Mn₂Si₆Ti (space group C222, No. 21) was studied in r²SCAN, where its net magnetization equals 0.00 μB/atom. Cr₃O₈ (space group P-3, No. 147) was studied in r²SCAN, where its net magnetization equals 0.00 μB/atom. CuCdV2O6 (space group Immm) was studied in r²SCAN, where its net magnetization equals 0.10 μB/atom. YTa2C2 (space group R-3m) was studied in PBE, where its net magnetization equals 0.00 μB/atom. K3LaBi2 (space group I-42d) was studied in r2SCAN+rVV10, where its net magnetization equals 0.00 μB/atom. CsSb₃Zn₄ (space group P4/mmm, No. 123) was studied in r²SCAN, where its net magnetization equals 0.00 μB/atom. Ag₄TmZn (space group Cmc2₁, No. 36) was studied in PBEsol (remark: 4f moments left out), where its net magnetization equals 0.00 μB/atom. Bi₂IO₄Tm (space group P4/mmm, No. 123) was studied in r2SCAN+rVV10 (remark: 4f moments left out), where its net magnetization equals 0.00 μB/atom.